Crystal & Case & Method & Remark & C 1s BE (vs. E_vac of the adsorbate-free surface, one-point calibration to experiment) [eV] \\
\hline
dried amorphous SiO2, with strained, exposed Si and 1.4 free OH per nm² & C atom (in CH3O3S; bonded to 3 H and S) of reacted MeSO3H (split into CH3O3S (on Si) and H (on O)), coverage 0.69 per nm² & PBEsol ΔSCF on r²SCAN+rVV10 geometries & its lab check passed, but had no case like this; one small patch, and a learned potential made the glass; the surface is metastable, as it has a lower form; other products may be lower & 292.14 \\